[DD-RSH-CAM] rhombohedral barium titanate, titanium-site zinc: nearest-neighbour Zn–O distance, charge state -2 = 2.11 Å, Zn dopant offset from the lattice site at q = -2 = 0.07 Å